First-principles data

a learned potential, quasi-harmonic to first order, on a structure that the potential relaxed and DFT didn't gives rock-salt RbBr (Fm-3m) a mean linear thermal expansion at 300 K by a learned potential of 31.6 10⁻⁶/K, a mean Grüneisen parameter at 300 K by a learned potential of 1.47, a thermal pressure coefficient at 300 K by a learned potential of 1.51 MPa/K, a thermal expansion along a at 300 K by a learned potential of 31.6 10⁻⁶/K, a thermal expansion along b at 300 K by a learned potential of 31.6 10⁻⁶/K and a thermal expansion along c at 300 K by a learned potential of 31.6 10⁻⁶/K. In experiments on it, the linear thermal expansion coefficient is 38 10⁻⁶/K (NaCl type), the Grüneisen parameter is 1.42 (NaCl structure, from thermal data) and the linear thermal expansion coefficient is 38.9 10⁻⁶/K (NaCl type).
PET-OMat, quasi-harmonic to first order, on a structure that the potential relaxed and DFT didn't gives intermetallic Th$_{4}$Pa$_{3}$Ru$_{3}$ (P6$_{3}$mc, no. 186) a mean linear thermal expansion at 300 K by a learned potential of 11.8 10⁻⁶/K, a mean linear thermal expansion from 300 to 1000 K by a learned potential of 12.0 10⁻⁶/K, a mean Grüneisen parameter at 300 K by a learned potential of 1.64, a thermal pressure coefficient at 300 K by a learned potential of 2.62 MPa/K, a thermal expansion along a at 300 K by a learned potential of 14.2 10⁻⁶/K and a thermal expansion along b at 300 K by a learned potential of 14.2 10⁻⁶/K.
a learned potential, quasi-harmonic to first order, on a structure that the potential relaxed and DFT didn't predicts that Cs$_{2}$Rb$_{2}$OBr$_{2}$ (I4/mmm, no. 139) has a mean linear thermal expansion at 300 K by a learned potential of 33.8 10⁻⁶/K, a mean Grüneisen parameter at 300 K by a learned potential of 1.46, a thermal pressure coefficient at 300 K by a learned potential of 1.57 MPa/K, a thermal expansion along a at 300 K by a learned potential of 33.8 10⁻⁶/K, a thermal expansion along b at 300 K by a learned potential of 33.8 10⁻⁶/K and a thermal expansion along c at 300 K by a learned potential of 33.7 10⁻⁶/K.
PET-OMat, quasi-harmonic to first order (on a structure that the potential relaxed and DFT didn't) predicts that Mg4NiO5 (R-3m) has a mean linear thermal expansion at 300 K by a learned potential of 11.4 10⁻⁶/K, a mean linear thermal expansion from 300 to 1000 K by a learned potential of 13.6 10⁻⁶/K, a mean Grüneisen parameter at 300 K by a learned potential of 1.58, a thermal expansion along a at 300 K by a learned potential of 10.4 10⁻⁶/K, a thermal expansion along b at 300 K by a learned potential of 10.4 10⁻⁶/K and a thermal expansion along c at 300 K by a learned potential of 13.3 10⁻⁶/K.
a learned potential, quasi-harmonic to first order, on a structure that the potential relaxed and DFT didn't gives Cs$_{2}$AsF$_{5}$ (I4mm, no. 107) a mean linear thermal expansion at 300 K by a learned potential of 51.8 10⁻⁶/K, a mean Grüneisen parameter at 300 K by a learned potential of 1.65, a thermal pressure coefficient at 300 K by a learned potential of 2.78 MPa/K, a thermal expansion along a at 300 K by a learned potential of 56.4 10⁻⁶/K, a thermal expansion along b at 300 K by a learned potential of 56.4 10⁻⁶/K and a thermal expansion along c at 300 K by a learned potential of 42.6 10⁻⁶/K.
a learned potential, quasi-harmonic to first order, on a structure that the potential relaxed and DFT didn't predicts that La2SmV3O12 (I41/amd) has a mean linear thermal expansion at 300 K by a learned potential of 2.6 10⁻⁶/K, a mean linear thermal expansion from 300 to 1000 K by a learned potential of 3.4 10⁻⁶/K, a mean Grüneisen parameter at 300 K by a learned potential of 0.43, a thermal pressure coefficient at 300 K by a learned potential of 0.92 MPa/K, a thermal expansion along a at 300 K by a learned potential of 0.6 10⁻⁶/K and a thermal expansion along b at 300 K by a learned potential of 0.6 10⁻⁶/K.
PET-MAD, quasi-harmonic to first order (on a structure that the potential relaxed and DFT didn't) predicts that ScAl(BO$_{3}$)$_{2}$ (R-3, no. 148) has a mean linear thermal expansion at 300 K by a learned potential of 4.6 10⁻⁶/K, a mean linear thermal expansion from 300 to 1000 K by a learned potential of 6.1 10⁻⁶/K, a mean Grüneisen parameter at 300 K by a learned potential of 0.89, a thermal expansion along a at 300 K by a learned potential of 4.8 10⁻⁶/K, a thermal expansion along b at 300 K by a learned potential of 4.8 10⁻⁶/K and a thermal expansion along c at 300 K by a learned potential of 4.2 10⁻⁶/K.
a learned potential, quasi-harmonic to first order, on a structure that the potential relaxed and DFT didn't predicts that intermetallic GdMgAg$_{2}$ (Fm-3m, no. 225) has a mean linear thermal expansion at 300 K by a learned potential of 15.1 10⁻⁶/K, a mean linear thermal expansion from 300 to 1000 K by a learned potential of 15.4 10⁻⁶/K, a mean Grüneisen parameter at 300 K by a learned potential of 1.65, a thermal pressure coefficient at 300 K by a learned potential of 3.13 MPa/K, a thermal expansion along a at 300 K by a learned potential of 15.1 10⁻⁶/K and a thermal expansion along b at 300 K by a learned potential of 15.1 10⁻⁶/K.